Within PBEsol, a neutral O interstitial in GaAl3O6 [R3] (40-atom cell) is found to have a greatest distance moved by any host atom of 0.746 Å.